At the DFT-LDA level, W2BiLiO8 in I-4 shows a hole effective mass mh* harmonically averaged over directions of 1.681 m0.